Simulation summary

| crystal | symmetry | case | functional | remark | energy of substitution [eV] |
|---|---|---|---|---|---|
| Ag2CdGeS4 | Pna21 | Au substituting for Cd, 1 in 4 | PET-OMat-S (machine-learned potential) | - | 1.62 |
| Ca2TiPt3Si4 | C222, #21 | Pt-site Pd (Pd_Pt) (4-fold site), 1/9 substitution | DFT (LDA) | doubtful: it includes the strain energy of another functional's geometry | 0.68 |
| cadmium indate (CdIn2O4) | I41/amd, #141 | Cd-site Y (Y_Cd), 1/4 substitution | DFT (r2SCAN) | - | -4.80 |
| InGeO3 | P-31m, #162 | Ge-site Sn (Sn_Ge), 1/6 substitution | DFT (r2SCAN) | - | 0.60 |
| GaAl2N3 | P4/nmm, #129 | N-site P (P_N) (next to 5 Al and 1 Ga), 1/24 substitution | DFT (r2SCAN) | - | 5.72 |
| magnesium aluminum oxide spinel | - | Mg-site Sr (Sr_Mg), 1/8 substitution | DFT (PBEsol) | - | 1.76 |
| Y5Ge3 | P63/mcm, #193 | Ge-site Mg (Mg_Ge), 1/12 substitution | DFT (PBEsol) | - | 3.10 |
| BaTaSe3 | P63/mmc, #194 | Ba-site Sr (Sr_Ba), 1/6 substitution | DFT (LDA) | doubtful: it includes the strain energy of another functional's geometry | 0.69 |